DFT results

tetragonal ordered CaTe0.75S0.25 (space group P-4m2) by DD-RSH-CAM with spin-orbit coupling -> calculated band gap 4.1 eV
rhombohedral K2PtAg3 (space group R-3m) by r²SCAN -> density 7.44 g/cm³, energy above competing phases 2 meV/atom, cohesive energy 2.75 eV/atom, states at Fermi level 0.25 per eV per atom